First-principles data

Q: What does hybrid DFT (HSE06) give for orthorhombic LaAuGa<sub>2</sub> in #63?
A: The bulk modulus is 85 GPa.

Task: estimate the HSE03 result for a neutral Va<sub>C</sub> center in hexagonal Ti<sub>2</sub>VC in #194 (32 atoms per supercell) (remark: doubtful: the cells may differ in a second way, such as a distortion that only some of them made, so their differences needn't come from the stated change).
Answer: DOS within ~0.4 eV of E<sub>F</sub> 0.749 states/eV per atom

Q: What does DFT (r2SCAN) give for the (110) surface plane of tetragonal MnFePtNi<sub>3</sub> in #99 (7.4 Å slab)?
A: The work function is 4.65 eV.

Task: estimate the DFT (LDA) result for the (11-20) surface of ZnInAsSe in R3m (12.5 Å film) (remark: doubtful: it includes the strain energy of another functional's geometry).
Answer: surface energy per unit area 0.58 J/m2

Task: estimate the r2SCAN+SOC result for the (11-20) surface plane of rhombohedral Hf<sub>2</sub>GaC in #166 (6.5 Å slab) (remark: doubtful).
Answer: DOS within ~0.2 eV of E<sub>F</sub> 0.628 states/eV per atom

Task: estimate the DFT (LDA) result for a neutral Bi interstitial in Ru2BiO6 in P-31m (27-atom cell, from the pure elements) (remark: doubtful: it includes the strain energy of another functional's geometry).
Answer: ΔE<sub>f</sub> 1.18 eV

Q: What does DFT (r2SCAN) give for a (100) surface slab of Rb<sub>2</sub>CdF<sub>2</sub>Cl<sub>2</sub> (thickness: approx. 9 Å, indexing: ordered cell, substitution: Zn for outermost Cd)?
A: The E<sub>vac</sub> − E<sub>VBM</sub> is 6.25 eV.

Task: estimate the DFT-PBEsol result for MgCd4S5 in Cm.
Answer: calculated largest energy gap near the Fermi level 1.257 eV and calculated occupied-unoccupied gap 1.257 eV

Q: What does HSEsol+SOC give for the (110) surface plane of monoclinic ordered GeS<sub>0.5</sub>Te<sub>0.5</sub> in #11 (9.9 Å slab)?
A: The E<sub>vac</sub> − E<sub>VBM</sub> is 5.36 eV.

Q: What does DFT-PBEsol give for rhombohedral UNi<sub>4</sub>Pt in #160?
A: The enthalpy of formation is -0.31 eV/atom.

Q: What does hybrid DFT (HSE06) give for a Cd<sub>Ta</sub> center in B-Ta<sub>2</sub>O<sub>5</sub> (site fraction 1/8)?
A: The substitution energy E<sub>sub</sub> is 12.83 eV.

Q: What does hybrid DFT (HSE06) give for the (11-20) surface of In4GaAs5 in R3m (8.5 Å film)?
A: The E<sub>vac</sub> − E<sub>VBM</sub> is 5.31 eV.

Q: What does MACE-MPA-0 (machine-learned potential) give for tetragonal CoCu<sub>8</sub> in #139 (remark: without LO-TO splitting)?
A: The maximum zone-center phonon frequency (no LO-TO splitting) is 209 1/cm.

Task: estimate the TASK result for Rb4RhO4 in C2/m.
Answer: net magnetic moment μ 0.33 μB per atom

Task: estimate the PBEsol+SOC result for a neutral Vac<sub>Hf</sub> center (site 1 of 4) in a sheet of Hf<sub>4</sub>TiSSe<sub>9</sub> (30 atoms per supercell) (remark: doubtful).
Answer: work function 5.78 eV

Task: estimate the DFT (LDA) result for the (001) surface plane of monoclinic Sr<sub>4</sub>O<sub>3</sub>F<sub>2</sub> in #12 (15.3 Å slab).
Answer: CBM depth below vacuum 1.72 eV

Q: What does DFT (r2SCAN) give for monoclinic ordered ZrTe<sub>1.25</sub>S<sub>0.75</sub> in #8?
A: The calculated band gap is 0.00 eV.

Task: estimate the DFT-PBEsol result for a neutral Vac<sub>Ir</sub> center in tetragonal CrIrPt<sub>2</sub> in #123 (32-atom supercell, referenced to the pure elements).
Answer: ΔE<sub>f</sub> 1.36 eV

Q: What does DFT (r2SCAN) give for Bi substituting for Te (4-fold site) in Ca2NiTe4O10Cl2 in P-1 (1 in 8) (remark: doubtful)?
A: The calculated largest energy gap near the Fermi level is 0.971 eV.

Task: estimate the hybrid DFT (HSE06) result for the (10-10) surface plane of rhombohedral Ti<sub>2</sub>Ni<sub>3</sub>Cu<sub>3</sub> in #155 (5.9 Å slab).
Answer: work function 4.24 eV

Q: What does DFT (r2SCAN) give for the (110) surface plane of tetragonal MgNi<sub>2</sub>Al in #123 (6.1 Å slab)?
A: The mean NN distance is 2.449 Å, the film thickness measured between the outermost atomic centers is 4.528 Å and the minimum interatomic distance is 2.310 Å.

Task: estimate the DFT (r2SCAN) result for rhombohedral Ru<sub>2</sub>CoNi<sub>2</sub>Al<sub>3</sub> in #160.
Answer: DOS within ~0.4 eV of E<sub>F</sub> 0.520 states/eV per atom, electron spin polarization in an energy window around E<sub>F</sub> -37.94 % and largest atomic spin magnetic moment 2.180 μ_B

Q: What does DFT (r2SCAN) give for the (010) surface plane of orthorhombic Ag<sub>2</sub>AsS<sub>3</sub> in #44 (22.8 Å slab)?
A: The DOS within ~0.2 eV of E<sub>F</sub> is 0.362 states/eV per atom.

Task: estimate the HSEsol result for rhombohedral Mg<sub>4</sub>Rh<sub>2</sub>AuCu in #166.
Answer: DOS within ~0.4 eV of E<sub>F</sub> 0.314 states/eV per atom